Li3MnCr2Se6 (space group No. 12) was studied in r2SCAN, where its net magnetic moment μ equals 0.8 Bohr magnetons per atom.
AmOS (space group Cmce) was studied in r2SCAN, where its net magnetic moment μ equals 0.0 Bohr magnetons per atom.
Within r2SCAN, Sr5In2Bi (space group No. 140) is found to have a net magnetic moment μ of 0.3 Bohr magnetons per atom.
FePd6Cu (space group No. 123) was studied in r2SCAN, where its net magnetic moment μ equals 0.6 Bohr magnetons per atom.
Cs3BaMn2Br9 (space group No. 164) was studied in r2SCAN+U+rVV10, where its net magnetic moment μ equals 0.0 Bohr magnetons per atom.
Ba4AuSn (space group C2/c) was studied in r2SCAN, where its net magnetic moment μ equals 0.0 Bohr magnetons per atom.
Within r2SCAN, Y6SbP4 (space group No. 63) is found to have a net magnetic moment μ of 0.0 Bohr magnetons per atom.
BaCu(CO3)F2 (space group No. 176) was studied in r2SCAN+U, where its net magnetic moment μ equals 0.1 Bohr magnetons per atom.
Within r2SCAN+rVV10, Ag3ZrCl8 (space group No. 21) is found to have a net magnetic moment μ of 0.0 Bohr magnetons per atom.
Ti4Mn3Ir (space group No. 47) was studied in r2SCAN, where its net magnetic moment μ equals 0.2 Bohr magnetons per atom.
Fe3Sb(PO4)4 (space group No. 6) was studied in r2SCAN+U, where its net magnetic moment μ equals 0.0 Bohr magnetons per atom.
Within r2SCAN, ScCo2B2C (space group I4/mmm) is found to have a net magnetic moment μ of 0.0 Bohr magnetons per atom.
Within r2SCAN+rVV10, La5SnBi2 (space group No. 55) is found to have a net magnetic moment μ of 0.0 Bohr magnetons per atom.
Within r2SCAN, WNi12Al3 (space group P4/mmm) is found to have a net magnetic moment μ of 0.1 Bohr magnetons per atom.
Fe3Ni4Zn (space group No. 47) was studied in r2SCAN, where its net magnetic moment μ equals 1.4 Bohr magnetons per atom.
Rb4Ni3F10 (space group No. 139) was studied in r2SCAN+U, where its net magnetic moment μ equals 0.0 Bohr magnetons per atom.
Within r2SCAN+U, NaCoAsO4 (space group No. 148) is found to have a net magnetic moment μ of 0.4 Bohr magnetons per atom.
Within r2SCAN, ScNb4Ru5 (space group P4/mmm) is found to have a net magnetic moment μ of 0.1 Bohr magnetons per atom.
Within r2SCAN, Mn3AlC2 (space group No. 194) is found to have a net magnetic moment μ of 0.0 Bohr magnetons per atom.
Sr6ZnAl2 (space group No. 71) was studied in r2SCAN, where its net magnetic moment μ equals 0.1 Bohr magnetons per atom.
K3PuF6 (space group No. 14) was studied in r2SCAN+U, where its net magnetic moment μ equals 0.5 Bohr magnetons per atom.
Within r2SCAN, V8Sn (space group No. 139) is found to have a net magnetic moment μ of 0.0 Bohr magnetons per atom.
Within r2SCAN+U, Ca3Fe2Si4O14 (space group C2/c) is found to have a net magnetic moment μ of 0.0 Bohr magnetons per atom.
Within r2SCAN, MnZnAl2 (space group I-4m2) is found to have a net magnetic moment μ of 0.0 Bohr magnetons per atom.
LiPuBr4 (space group No. 10) was studied in r2SCAN+rVV10, where its net magnetic moment μ equals 0.0 Bohr magnetons per atom.
Within r2SCAN, Co2ZnAl3 (space group No. 123) is found to have a net magnetic moment μ of 0.0 Bohr magnetons per atom.
Within r2SCAN+U+rVV10, RbKFe2Br8 (space group No. 2) is found to have a net magnetic moment μ of 0.0 Bohr magnetons per atom.
Sc6Ga2C (space group No. 123) was studied in r2SCAN, where its net magnetic moment μ equals 0.2 Bohr magnetons per atom.
Within r2SCAN, U3Ru4Al12 (space group No. 194) is found to have a net magnetic moment μ of 0.0 Bohr magnetons per atom.
CaFe2PN (space group Cmcm) was studied in r2SCAN, where its net magnetic moment μ equals 0.0 Bohr magnetons per atom.
V2MoCr (space group No. 166) was studied in r2SCAN, where its net magnetic moment μ equals 0.0 Bohr magnetons per atom.
Within r2SCAN, Sr2MnRh3Sn4 (space group No. 115) is found to have a net magnetic moment μ of 0.0 Bohr magnetons per atom.